Computed values

ordered Ta0.8Nb0.2Mo [No. 123] | PBEsol | softest optical mode frequency at q = 0 (negative if unstable): 45.01 1/cm
TiCoSi [No. 11] | PET-OMat-S (machine-learned potential) | softest optical mode frequency at q = 0 (negative if unstable): 114.3 1/cm
Cs2PdS2 [No. 36] | PBEsol | softest optical mode frequency at q = 0 (negative if unstable): 13.20 1/cm
Sr2HfBiO6 [No. 14] | MACE-MPA-0 (machine-learned potential) | softest optical mode frequency at q = 0 (negative if unstable): 68.34 1/cm